Calculated properties

Formula	Space group	System	Functional	Remark	Density of states within about 0.4 eV of the Fermi energy [states/eV per atom]
Zr3Ag	Pm-3n, #223	substitutional Cd on the Ag site, substituted fraction x = 1/8	AM05	-	1.163
Nb3N	Pnma	Hf substituting for Nb (14-fold site), 1 in 24	hybrid DFT (HSE06)	-	0.370
LaScNi4	F-43m, #216	-	vdW-DF2	-	0.716
NbMo3S3Se5	Cm, #8	substitutional Bi on the S site (next to 2 Mo and 1 Nb), substituted fraction x = 1/6	rVV10	doubtful: it relaxed to a cell whose proportions differ from the given one's by over 8%	0.303
La4O	Pm-3m, #221	substitutional F on the O site, 25% F doping	mBEEF	-	1.084
Ba2SrPd	Immm, #71	substitutional Cd on the Pd site, 11.1% Cd doping	DFT (r2SCAN)	-	0.845
Ti4NbCN4	R-3m, #166	substitutional P on the N site (next to 6 Ti), 8.33% P doping	OFR2	-	0.403
Ca6MgGa	I4/mmm, #139	neutral Mg monovacancy, 32-atom supercell	DFT-PBEsol	-	0.938